DFT results

Within hybrid DFT (HSE06), B incorporated on the N sublattice (BN) in rhombohedral Ti3InN (space group R-3m, No. 166) (1 in 7) is found to have a ΔE_sub of 1.80 eV.

I substituting for Te in Ag2CdSnTe4 (space group I-42m) (1 in 16) was studied in DFT-PBEsol (remark: doubtful), where its ΔE_sub equals -0.29 eV.

Within OFR2, Sn incorporated on the Ir sublattice (SnIr) in CsCl-type IrAl (1 in 16) is found to have a ΔE_sub of 4.61 eV.

Ni incorporated on the Pd sublattice (NiPd) (site 2 of 4) in tetragonal PtPd9Bi2 (space group P4/mmm, No. 123) (1 in 18) was studied in DFT (r2SCAN), where its ΔE_sub equals 0.81 eV.

Within r2SCAN-L, Zr incorporated on the Y sublattice (ZrY) (8-fold site) in Mn5Si3-type Y5Si3 (1 in 20) (remark: doubtful: it includes the strain energy of another functional's geometry) is found to have a ΔE_sub of 0.29 eV.

Al substituting for Si in Ag2In2SiS6 (space group Cc) (1 in 4) was studied in DFT (LDA) (remark: doubtful: it includes the strain energy of another functional's geometry), where its ΔE_sub equals 0.11 eV.

Na incorporated on the Ti sublattice (NaTi) in orthorhombic perovskite BTO (1 in 8) was studied in hybrid DFT (HSE06) (remark: doubtful: the run may have ended in a false, metastable or unconverged electronic or spin state), where its ΔE_sub equals 11.83 eV.

Cd incorporated on the In sublattice (CdIn) (site 1 of 3) in monoclinic In3Ga2P5 (space group Cm, No. 8) (1 in 9) was studied in DFT (r2SCAN), where its ΔE_sub equals 1.18 eV.